Ni2SiP5 (space group C2/m), (001) surface, no spin by DFT (r2SCAN) -> surface formation energy 0.97 J m-2
Zn₃Mg₄O₇ (space group C2/m), (10-1) face by DFT (r2SCAN) -> surface formation energy 1.18 J m-2
Y3Pd3Ga8 (space group Immm), (121) surface by DFT (r2SCAN) -> surface formation energy 1.37 J m-2
CoPrGe₂ (space group Cmcm), (110) face by DFT (r2SCAN) -> surface formation energy 1.20 J m-2
Ge₂Si (space group I4/mmm), (310) face by DFT (r2SCAN) -> surface formation energy 1.04 J m-2
Sb₃AsS₄Br₃Cl (space group P1), (10-2) face by r2SCAN+rVV10 -> surface formation energy 0.23 J m-2
Li11N4H (space group P63mc), (10-10) surface by DFT (r2SCAN) (remark: may be polar) -> surface formation energy 1.21 J m-2
NiCoNbTiSi₂ (space group Pmc2₁), (121) face, no spin by DFT (r2SCAN) -> surface formation energy 2.54 J m-2
HgMg₂₃N₁₆ (space group P1), (010) face by DFT (r2SCAN) -> surface formation energy 1.49 J m-2
Ac₂Ce₂O₇ (space group Fd-3m), (111) face by r2SCAN+rVV10 (remark: may be polar) -> surface formation energy 1.38 J m-2
Al₄Pt₃Mg (space group R-3m), (0001) face by DFT (r2SCAN) -> surface formation energy 1.34 J m-2
Rb4Nb9O16 (space group C2/m), (001) surface by DFT (r2SCAN) -> surface formation energy 0.16 J m-2